Simulation summary

1. Gd2S3-type Sc<sub>2</sub>O<sub>3</sub> in Pnma, orthorhombic: DFT (r2SCAN) theoretical VBM–CBM gap 2.89 eV [measured: Sc2O3 (cubic, Ia-3): band gap = 6.0 eV]
2. Li2TaNbO4 in P-6m2, 1 + 1 superlattice: DFT (r2SCAN) V/N 9.5 Å³/atom
3. MgTiPd2 in Fm-3m, on the lattice of MgHfPd2: PBEsol+DMFT theoretical VBM–CBM gap 0.00 eV
4. AlGaAsSb in Pmm2, orthorhombic, at 1.5 GPa: PBEsol+D3 V/N 25.2 Å³/atom
5. AgRhMo<sub>6</sub> in Pm-3, cubic: DFT (PBEsol) bulk modulus B<sub>0</sub> 263 GPa
6. AlGaN<sub>2</sub> in Pmc2<sub>1</sub>, orthorhombic, -2% biaxial strain in the (001) plane: hybrid DFT (HSE06) V/N 10.5 Å³/atom
7. CdNSe<sub>3</sub> in R-3, rhombohedral: DFT (r2SCAN) N(E) within ~0.4 eV of E<sub>F</sub> 0.195 states/eV per atom
8. TlPtHfLi in F-43m, cubic: hybrid DFT (HSE06) m<sub>e</sub>* 1.02 m₀
9. stannite HgCu<sub>2</sub>SiTe<sub>4</sub>, +1% biaxial strain in the (110) plane: HISS+SOC theoretical direct gap E<sub>g</sub>,dir 0.950 eV, total energy per atom referenced to zero strain 1.820 meV atom⁻¹, direction-averaged in-plane stress σ<sub>ip</sub> (positive for tension) 1.043 GPa
10. MoLi<sub>2</sub>NaF<sub>6</sub> in R-3, rhombohedral, +1.5% uniaxial strain along [0001]: mBJ maximum local spin moment 2.741 μB
11. Ca2Ag2SeTeF2 in P4mm: hybrid DFT (HSE06) enthalpy of formation -2.06 eV/atom
12. PdYGe<sub>2</sub> in R-3m, rhombohedral: MACE-MPA-0 (machine-learned potential) Hill-averaged shear modulus G<sub>H</sub> 30.65 GPa, Hill Young's modulus E<sub>H</sub> 83.84 GPa, elastic constant C<sub>11</sub> 172.4 GPa, elastic constant C<sub>12</sub> 87.44 GPa, elastic constant C<sub>13</sub> 70.01 GPa, elastic constant C<sub>33</sub> 155.8 GPa